Formula, System, Theory, Remark, "Dopant segregation energy referenced to the mid-film site, negative when segregation is favored [eV per Mg]"
free-standing wurtzite (P6_3mc) ZnO(10-10) slab with 6 cation layers, "p(2×1), clean surfaces, 1 Mg on Zn sites per 34 Å², dopants one cation layer below the surface", r²SCAN+rVV10, this method missed its lab check, 0.005